First-principles data

Within LAK on r2SCAN geometries, an O atom (bonded to 1 In and 3 Zn; 2.71 Å from the defect) at an O vacancy holding two H (charge 0; as two H on metals; the missing O was bonded to 2 In, 1 Ga and 1 Zn; nearest metals Ga at 1.8 Å, In at 2.2 Å, In at 2.3 Å, Zn at 2.3 Å and In at 3.6 Å) in a-InGaZnO4 model prepared by cooling at 270 K/ps (remark: such values missed their lab check; a learned potential made the glass) is found to have an oxygen-17 quadrupolar coupling C_Q of 2.86 MHz.